MS-B86bl gives Pr2O2Se in P-3m1, trigonal a magnetic moment of 0.80 μB/atom. r2SCAN meta-GGA gives Np2Se5 in P42/nmc (remark: doubtful: the k-mesh, or the interpolation on it, may be too coarse) a magnetic moment of 0.89 μB/atom. PBEsol+SOC gives Rb2LiCrH6 in P-3m1, trigonal a magnetic moment of 0.30 μB/atom. HSE06 hybrid DFT gives MnIrO4 in P2/m (+1% biaxial strain in the (100) plane) (remark: doubtful) a magnetic moment of 0.33 μB/atom. MS-B86bl gives Co3CuAl4 in P3m1 a magnetic moment of 0.56 μB/atom. DFT (PBEsol) gives Zr3CrAl3Si2 in P-62m a magnetic moment of 0.10 μB/atom. HSE06 hybrid DFT gives FeRh4ZnCd2 in P4/mmm (on the lattice of FeRh4ZnIn2) a magnetic moment of 0.67 μB/atom. r2SCAN meta-GGA predicts that SrIrCo in Imma, orthorhombic has a magnetic moment of 0.66 μB/atom.